Cu₂SiTe₃ (Cc, #9) by a photodiode's simulation (drift-diffusion, with HSE06's gap and AMSET on r²SCAN's bands) => photodiode bandwidth 45.68 GHz, bandwidth-efficiency product 45.68 GHz, saturation current density 3777.0 A/cm²
Pb₃Zn₂O₈ (C2/m, #12) by a photodiode's simulation (drift-diffusion, with HSE06's gap and AMSET on r²SCAN's bands) => photodiode bandwidth 9.13 GHz, bandwidth-efficiency product 9.13 GHz, saturation current density 782.5 A/cm², quantum efficiency at 355 nm 100 %
Ga₂Si₂O₇ (C2/c, #15), wavelength: 193, thickness: 2000, diameter: 80, bias: 5, gap: HSE06, bands: semilocal by a photodiode's simulation (drift-diffusion, with HSE06's gap and AMSET on r²SCAN's bands) => photodiode bandwidth 0.32 GHz, quantum efficiency at 193 nm 54 %, bandwidth-efficiency product 0.17 GHz, saturation current density 90.6 A/cm²
RaNiS₂ (Cmcm, #63), wavelength: 430, thickness: 400, diameter: 20, bias: 0.8, gap: HSE06, bands: semilocal, electron mobility: 26 by a photodiode's simulation (drift-diffusion from r²SCAN+U and HSE06, with an input set by hand) (remark: with an input set by hand) => photodiode bandwidth 9.20 GHz, quantum efficiency at 430 nm 100 %, bandwidth-efficiency product 9.16 GHz, saturation current density 1831.3 A/cm²
boron trioxide-I, wavelength: 248, thickness: 2000, diameter: 50, bias: 3, gap: HSE06, bands: semilocal, hole mobility: 0.31 by a photodiode's simulation (drift-diffusion from r²SCAN and HSE06, with an input set by hand) (remark: with an input set by hand; for evenly absorbed light, since the calculation absorbs none) => photodiode bandwidth 0.05 GHz, saturation current density 7.8 A/cm²
Ag₂InGaO₄ (P3̄m1, #164) by a photodiode's simulation (drift-diffusion, with HSE06's gap and AMSET on r²SCAN's bands) => photodiode bandwidth 1.24 GHz, bandwidth-efficiency product 0.62 GHz, saturation current density 218.5 A/cm², quantum efficiency at 355 nm 50 %
wurtzite BeO (P63mc) by a photodiode's simulation (drift-diffusion, with HSE06's gap and AMSET on r²SCAN's bands) (remark: for evenly absorbed light, since the calculation absorbs none) => photodiode bandwidth 14.53 GHz, saturation current density 2709.6 A/cm²
KSbP₂S₆ (P2₁, #4) by a photodiode's simulation (drift-diffusion, with HSE06's gap and carriers and r²SCAN+rVV10's spectrum) (remark: for evenly absorbed light, since the calculation absorbs none) => photodiode bandwidth 1.07 GHz, saturation current density 527.4 A/cm²
SrCa₅O₆ (C2/m, #12) by a photodiode's simulation (drift-diffusion, with HSE06's gap and AMSET on r²SCAN's bands) => photodiode bandwidth 4.24 GHz, bandwidth-efficiency product 4.24 GHz, saturation current density 504.9 A/cm², quantum efficiency at 193 nm 100 %
TlSb3S5 (P21/c) by a photodiode's simulation (drift-diffusion, with HSE06's gap and AMSET on r²SCAN's bands) => photodiode bandwidth 0.43 GHz, bandwidth-efficiency product 0.43 GHz, saturation current density 78.7 A/cm², quantum efficiency at 355 nm 100 %
HfGe2O6 (C2/c), wavelength: 155, thickness: 2000, diameter: 50, bias: 3, gap: HSE06, bands: semilocal by a photodiode's simulation (drift-diffusion, with HSE06's gap and AMSET on r²SCAN's bands) => photodiode bandwidth 3.81 GHz, quantum efficiency at 155 nm 100 %, bandwidth-efficiency product 3.81 GHz, saturation current density 246.1 A/cm²
BaAgBiSe₃ (P2₁/c, #14), wavelength: 355, thickness: 2000, diameter: 50, bias: 3, gap: HSE06, bands: semilocal by a photodiode's simulation (drift-diffusion, with HSE06's gap and AMSET on r²SCAN's bands) => photodiode bandwidth 1.13 GHz, quantum efficiency at 355 nm 100 %, bandwidth-efficiency product 1.13 GHz, saturation current density 139.7 A/cm²